the tetragonal Hf₂Ge (100) surface (space group I4/mcm, tetragonal) (13.1-Å-thick slab) was studied in optPBE-vdW, where its work function equals 3.29 eV.